Formula, Space group, Functional, Theoretical band gap E_g [eV]
rhombohedral CaIn2SrCl6, #146, mTASK, 6.09